Calculated properties

At the SevenNet-l3i5 (machine-learned potential) level, tin selenide (#225) (on the lattice of PbSe) shows a G_Hill of 20.24 GPa, a Young's modulus (Voigt–Reuss–Hill average) of 50.33 GPa, a C11 of 77.65 GPa, a C12 of 10.15 GPa, a C44 of 14.19 GPa and a Poisson's ratio νH in the Hill approximation of 0.243. Measurements on unstrained SnSe (Pnma) find a shear modulus of 9.7 GPa (ultrasonic pulse echo). Measurements on unstrained SnSe (α, Pnma) find a Young's modulus of 39 GPa and a Poisson's ratio of 0.22. At the MACE-MPA-0 (machine-learned potential) level, Li4Hg2SiGeO8 (#6) shows a G_Hill of 34.83 GPa and a Young's modulus (Voigt–Reuss–Hill average) of 90.00 GPa.